First-principles data

When the reaction O-H* + O-ZrBr3* → (O)2ZrBr2* + HBr (later ligand exchange; following O-H* + ZrBr4 → O-ZrBr3* + HBr; the grafted Zr is bonded to two O and one OH of the surface) on hydroxylated (-111) surface of monoclinic ZrO2, bearing 4.5 bridging OH groups per square nanometre (A = 1.33 nm² per surface cell) is calculated with transition-state theory on r2SCAN+rVV10 (remark: this method missed its lab check on barriers; may be largely strain; the products lie above the transition state; the saddle may be that of another motion), the log10 of the rate constant of crossing the barrier in s⁻¹ (from an intermediate, 100 °C) is -13.2, the log10 of the rate constant of crossing the barrier in s⁻¹ (from an intermediate, 200 °C) is -7.6, the log10 of the rate constant of crossing the barrier in s⁻¹ (from an intermediate, 300 °C) is -3.9 and the log10 of the rate constant of crossing the barrier in s⁻¹ (from an intermediate, 400 °C) is -1.4.

When a Zn atom (bonded to 3 O; to 4 O without the defect; 2.65 Å from the defect) at an O vacancy (charge +2; the missing O was bonded to 2 In and 2 Zn; nearest metals Zn at 2.2 Å, In at 2.5 Å, Zn at 2.6 Å, In at 2.6 Å and Zn at 3.3 Å) in amorphous indium zinc oxide with an atomic In:Zn ratio of 1:2 is calculated with r²SCAN (remark: such values missed their lab check; a learned potential made the glass), the quadrupole coupling C_Q of ⁶⁷Zn is 57.1 MHz and the field-gradient asymmetry η is 0.14.

We ran rev-vdW-DF2 on the band of the C-H stretch of CH3 bonded to N (the 2nd highest in wavenumber of 3 such; one mode per cell) at the reacting site after the step SiMe3* → SiMe2* + Me* (earlier: SiMe3(NMe2) dissociates at its bond to NMe2) on clean Ru(0001) surface (in-plane cell area of 1.0 nm²) (remark: such values missed their lab check in r2SCAN+rVV10; the product may have lower forms) and found that its harmonic wavenumber is 2772 cm-1.

We ran r2SCAN on r2SCAN+rVV10 geometries on intact adsorbed H2S on clean Cu(100) surface (adsorbed at an areal density of 0.99/nm²) and found that its work function with the adsorbate is 4.02 eV.

We ran r²SCAN on the 12 non-hydroxyl O atoms (those within 4 Å of the defect) at interstitial H (charge -1; as a hydroxyl; nearest metals In at 2.4 Å, In at 2.7 Å, In at 2.7 Å, In at 3.3 Å and In at 3.4 Å) in amorphous indium zinc oxide with an atomic In:Zn ratio of 2:1 (remark: not checked against measurements; a learned potential made the glass; it may ionize in a larger cell; metals trap two of the electrons, and in HSE06 such forms are almost never as stable as charge +1; without the cell's charged background, about 0.2 eV higher per unit of positive charge) and found that its mean initial-state O 1s binding-energy shift (relative to the same atoms without the defect) is 0.03 eV.

When gaseous ZnCl(OAc) (name: (acetato)chlorozinc) is calculated with G0W0@ωB97X-D3(BJ)//ωB97X-D3(BJ) (remark: not checked against measurements), the binding energy of occupied level 14 (counted from the highest, with levels of like energy grouped) is 19.2 eV, the binding energy of occupied level 15 (counted from the highest, with levels of like energy grouped) is 24.5 eV, the binding energy of occupied level 16 (counted from the highest, with levels of like energy grouped) is 24.8 eV, the binding energy of occupied level 17 (counted from the highest, with levels of like energy grouped) is 30.9 eV and the binding energy of occupied level 18 (counted from the highest, with levels of like energy grouped) is 33.9 eV.

We ran HSE06 ΔSCF on r2SCAN geometries on an In atom (with a share of the trapped electrons; neighbours O at 2.14, 2.22 and 2.27 Å; nearest metal Ga at 3.00 Å; 1.71 Å from the defect) at an O vacancy holding one H (charge -1; as H on metal; the missing O was bonded to 2 In, 1 Ga and 1 Zn; nearest metals In at 1.7 Å, Ga at 2.0 Å, In at 2.4 Å, Zn at 2.7 Å and Zn at 3.4 Å) in amorphous InGaZnO4 of low density (4.75 g/cm³) (remark: not checked against measurements; a learned potential made the glass; it may ionize in a larger cell; metals trap two of the electrons, and in HSE06 such forms are almost never as stable as charge +1; without the cell's charged background, about 0.2 eV higher per unit of positive charge) and found that its core-level In 3d binding-energy shift (relative to its element's mean in the defect-free film) is -0.50 eV.

We ran r2SCAN+rVV10 on wurtzite GaN with Be on 4.17% of the cation sites and Hf on 4.17% of the cation sites (stress-free, one quasi-random Ga44Be2Hf2N48 cell) and found that its volume per cation site is 22.60 Å³, its c/a ratio is 1.624 and its mean internal parameter u is 0.3773.

We ran r2SCAN+rVV10 on the band of the bend of OH bonded to Hf and Ru (mixed with the antisymmetric Ru-C stretch of CH bonded to two C and Ru; the lower in wavenumber of 2 such; one mode per cell) at the reacting site after the step O-H* + Ru(EtCp)(dmpd) → O-Ru(EtCp)* + Hdmpd (dmpd = 2,4-dimethylpentadienyl) on (-111) facet of monoclinic HfO2 hydroxylated to 2.3 terminal and 2.3 bridging OH sites per nm² (in-plane cell area of 1.3 nm²) (remark: such values missed their lab check in r2SCAN+rVV10; the product may have lower forms) and found that its harmonic wavenumber is 392 cm-1 and its harmonic wavenumber with D in place of H is 352 cm-1.

When a defect pair of a substitutional Au atom and a substitutional Bi atom (AuSi–BiSi) in diamond cubic silicon (+1 charge state, S = 3/2, near-C3v symmetry) is calculated with HSE06 (remark: the ground state is unsure), the net spin on all the Au atoms is 0.47 electrons, the net spin on all the Bi atoms is 0.22 electrons and the net spin on all the Si atoms is 2.31 electrons.

We ran r2SCAN+rVV10 + transition-state theory with a kT/h prefactor on a Ga dangling bond (backed by three N) near the interface of SiO2 on the polar faces of Al0.25Ga0.75N (0.6 Å into the Al0.25Ga0.75N from interface 1, the metal face, (0001), of Al0.25Ga0.75N against SiO2, total charge 0, reaction: among the atoms of Ga-H + NH3, a step that breaks Ga-H, Ga-O and N-H and forms Al-N, Al-H, Ga-O and H-H) (remark: one path at one site in one model; a more direct path may be much lower; the H2 is bound to the site; not checked against measurements) and found that its log10 of the zero-point-corrected forward rate per second (at 125 °C) is -9.8, its log10 of the zero-point-corrected forward rate per second (at 400 °C) is -0.3, its log10 of the zero-point-corrected reverse rate per second (at 125 °C) is 3.3 and its log10 of the zero-point-corrected reverse rate per second (at 400 °C) is 7.5.

When the reaction CH3OH* → CH3O* + H* on Ir(111) precovered with 9.7 O per nm² (1.03 nm² cell) is calculated with RPBE//rev-vdW-DF2 (remark: the layer rearranges into a higher form than its reference, and a lower one may exist; the barrier may be too high, as the path starts above the reactants' lowest state; the search may have missed a lower arrangement of the layer; the reactant is unbound in this method, so this means little), the activation barrier from the adsorbed reactant is 1.45 eV.